When rhombohedral HgCd4S3Se2 (R3m) is calculated with DFT-PBEsol, the density is 5.704 g/cm³, the mean distance to the nearest neighbour is 2.553 Å, the lattice constant a is 4.205 Å, the lattice constant c is 51.57 Å and the mean distance from the Cd site to its 4 nearest neighbours is 2.570 Å.
When rhombohedral SnGeO3 (R32) is calculated with DFT-PBE, the density is 6.146 g/cm³, the mean distance to the nearest neighbour is 2.035 Å, the lattice constant a is 5.634 Å, the lattice constant c is 14.11 Å and the mean distance from the Sn site to its 3 nearest neighbours is 2.297 Å.
When tetragonal HfVO4 (P-4m2) is calculated with DFT-PBEsol, the density is 8.165 g/cm³, the mean distance to the nearest neighbour is 1.975 Å, the lattice constant a is 3.442 Å, the lattice constant c is 5.037 Å and the mean distance from the V site to its 4 nearest neighbours is 1.945 Å.
When tetragonal Ti3Si (P4_2/n) is calculated with DFT-r2SCAN, the density is 4.390 g/cm³, the mean distance to the nearest neighbour is 2.565 Å, the lattice constant a is 10.13 Å, the lattice constant c is 5.066 Å and the mean distance from the Ti site to its first shell of neighbours is 2.932 Å. In experiments on it, a = 10.206, c = 5.069 Å (Ti3P type).